Computed values

CsO3Sb [R-3, no. 148]
functional: r²SCAN+rVV10
bulk modulus: 48 GPa

C4N6 [Cmce, no. 64]
functional: r2SCAN
magnetization M: 0.00 μ_B/atom

B2Rh2Sr [I4/mmm, no. 139]
functional: r2SCAN
root-mean-square band velocity at EF: 5.21 10⁵ m/s
plasma frequency for light polarized along a: 2.58 eV
Drude plasma frequency for E ∥ b: 2.58 eV
intraband plasma frequency for c-axis polarisation: 1.78 eV

melilite-type Ba2MnO7Si2
functional: r²SCAN+U
shear elastic modulus: 38 GPa
Young's modulus E: 100 GPa

(101)-oriented IrZr surface [Cmcm, no. 63]
functional: r2SCAN
surface energy γ: 1.87 J/m2

Ag3Ga3Se8Si [P-4, no. 81], temperature: 300, mass of: Se, mass: 32.1
functional: Boltzmann equation in r²SCAN, with Se's mass set to 32.1
average lattice thermal conductivity at 300 K (BTE, r2SCAN) with the atomic mass of one element changed: 0.83 W m-1 K-1
largest eigenvalue of κ_lat (r2SCAN, phonon BTE, T = 300 K, one element's mass altered): 0.88 W m-1 K-1
lattice thermal conductivity along the least conductive direction at 300 K (BTE, r2SCAN, one element's atomic mass modified): 0.72 W m-1 K-1
κL,max/κL,min at 300 K (r²SCAN, BTE, mass of one element modified): 1.22
κ_lat (avg., isotopically pure, 300 K, r2SCAN-BTE, mass of one element modified): 0.83 W m-1 K-1
r²SCAN BTE mode-averaged phonon linewidth normalized by frequency at 300 K with mass substitution on one element: 2.89 %

Al6FeIr5 [Cmmm, no. 65]
functional: r2SCAN
V/N: 13.1 Å³ per atom

AlAsMg2N4 [Pmn2_1, no. 31]
functional: r2SCAN
bulk modulus: 160 GPa

(010)-oriented B4La2O9 surface [P-1, no. 2]
functional: r²SCAN+rVV10
surface energy γ: 1.02 J/m2

Ru2Zn3Sn2 [Pnma]
functional: r²SCAN+rVV10
calculated density: 9.14 g cm⁻³
formation energy with respect to competing phases: -12 meV per atom
cohesive energy per atom: 3.82 eV per atom
total DOS at the Fermi energy: 0.26 per eV per atom

Sc4Ru7Ge6 [Im-3m]
functional: r2SCAN
bulk modulus: 175 GPa

As4BeSi2Zn [I-42m, no. 121]
functional: HSE06
formation energy: -0.25 eV per atom

BaO2Rb2 [Pbcn, no. 60]
functional: HSE06
theoretical bandgap energy: 2.62 eV

MnCo5Ga6 [Immm]
functional: r2SCAN
calculated density: 8.82 g cm⁻³
formation energy with respect to competing phases: 42 meV per atom
cohesive energy per atom: 3.83 eV per atom
total DOS at the Fermi energy: 0.31 per eV per atom

Ag2AlInSe4 [I-4, no. 82]
functional: AMSET without the carriers' screening of phonons (r²SCAN's bands fitted to HSE06's, with spin-orbit coupling)
AMSET-calculated electron mobility μe at 600 K: 148 cm²/(V s)
AMSET-calculated power factor (PF) at 600 K, maximised over electron concentration: 4.7 μW/(cm K²)
n-type Seebeck coefficient S (10¹⁹ cm⁻³, 600 K, AMSET): -163 μV K⁻¹
maximum figure of merit zT under electron doping at 600 K using an assumed lattice thermal conductivity: 0.23
AMSET electron mobility along the second-best axis at 600 K: 144 cm²/(V s)
polar optical phonon scattering rate of electrons in the pure crystal at 600 K: 67.2 per ps

BiZn2VO6 [P-1], temperature: 900, bands: hse06, doping: 19
functional: Boltzmann transport at a constant relaxation time (r²SCAN's bands fitted to HSE06's, with spin-orbit coupling)
Seebeck coefficient at 900 K and an electron concentration of 10¹⁹ cm⁻³ in the constant relaxation time approximation: -612 μV K⁻¹
electron conductivity effective mass at 900 K and a carrier concentration of 10¹⁹ cm⁻³: 6.33 m0
Fermi surface complexity factor at an electron concentration of 10¹⁹ cm⁻³ and 900 K: 0.5
peak thermoelectric power factor (PF) for electrons at 900 K with a constant relaxation time of 10 fs: 19.3 μW/(cm K²)
(S²σ)_max for electron doping along the highest-PF axis (CRTA, τ = 10 fs, T = 900 K): 38.1 μW/(cm K²)
peak σS² along the most favorable axis relative to σS² along the least favorable axis at equal n-type doping (900 K): 4.5

ScNi [Pm-3m]
functional: r²SCAN+DMFT at 600 K with a fixed double counting
relative change in ρ at one-tenth of the assumed scattering rate: 89 %

Ca2Al2O5 [Ima2]
functional: the Bethe-Salpeter equation for an X-ray absorption spectrum (on r²SCAN's bands)
remark: at one of O's 3 sites
X-ray absorption cross section at the first maximum of the oxygen K edge from the Bethe–Salpeter equation: 1.75 Mb

N2O3Ti3 [Cmcm, no. 63]
functional: BSE on r²SCAN
linear dichroism in N K-edge XAS: 1.59 Mb
energy of the first N K-edge peak below the conduction band minimum (BSE): -0.1 eV

B4Mo5V [P4/m, no. 83]
functional: anisotropic Eliashberg theory in r²SCAN
anisotropic Eliashberg Tc (r2SCAN, with any spin-orbit correction): 3.6 K

O2Ti [P2_1/m, no. 11]
functional: Boltzmann equation in r²SCAN
coherence fraction κC/(κP + κC) at 300 K from r2SCAN BTE calculations: 4.97 %
anisotropy factor κ_lat(max)/κ_lat(min) at T = 300 K from the BTE with the r2SCAN meta-GGA: 1.13
minimum over directions of the lattice thermal conductivity κl at 300 K from r2SCAN Boltzmann transport: 9.04 W m-1 K-1
average relative linewidth ⟨Γ/ω⟩ at 300 K from the r2SCAN phonon Boltzmann equation: 2.78 %
r2SCAN direction-averaged lattice thermal conductivity κL at 300 K: 9.64 W m-1 K-1
observed: O2Ti (tetragonal): thermal conductivity = 8 W/(m K)

O4TiV [I4_1md, no. 109]
functional: r²SCAN+U
formation energy: -2.86 eV per atom

N8Sc3Ti5 [R-3m, no. 166]
functional: anisotropic Eliashberg theory in r²SCAN
anisotropic Migdal–Eliashberg critical temperature Tc calculated with r²SCAN: 4.4 K

CuScSrTe3 [Cmcm, no. 63]
functional: HSE06
theoretical bandgap energy: 0.96 eV

Mn4Sn7Tm4 [I4/mmm, no. 139]
functional: r2SCAN
shear elastic modulus: 48 GPa
Young's modulus E: 117 GPa

AgBi3 [Imm2, no. 44]
functional: r²SCAN+rVV10
V/N: 28.8 Å³ per atom

NaGaGe2O6 [C2/c], temperature: 300, mass of: Ge, mass: 28.1
functional: Boltzmann equation in r²SCAN, with Ge's mass set to 28.1
average lattice thermal conductivity at 300 K (BTE, r2SCAN) with the atomic mass of one element changed: 3.76 W m-1 K-1
largest eigenvalue of κ_lat (r2SCAN, phonon BTE, T = 300 K, one element's mass altered): 4.71 W m-1 K-1
lattice thermal conductivity along the least conductive direction at 300 K (BTE, r2SCAN, one element's atomic mass modified): 3.13 W m-1 K-1
κL,max/κL,min at 300 K (r²SCAN, BTE, mass of one element modified): 1.51
κ_lat (avg., isotopically pure, 300 K, r2SCAN-BTE, mass of one element modified): 3.77 W m-1 K-1
r²SCAN BTE mode-averaged phonon linewidth normalized by frequency at 300 K with mass substitution on one element: 2.87 %

In5S5Cl [P21/m]
functional: r2SCAN
bulk modulus: 38 GPa

Ga4GeS4 [Pa-3, no. 205]
functional: r2SCAN
magnetization M: 0.00 μ_B/atom

AlGd2Ni2 [Immm, no. 71]
functional: r2SCAN
remark: the magnetic order is undecided
magnetization M: 0.00 μ_B/atom

langasite-type Fe3O14Si2Sr3Ta
functional: Meep, on r²SCAN+U with the gap of HSE06
wire-grid PER at 248 nm: 8.6 dB
wire-grid polarizer transmittance at 248 nm: 72 %

Cd2SnGeP4 [I-4]
functional: r2SCAN
high-frequency dielectric constant ε∞ (r2SCAN): 10.78